Computed values

rhombohedral Ni₃BeSi₄ (space group R-3m) / r2SCAN / bulk modulus 181 GPa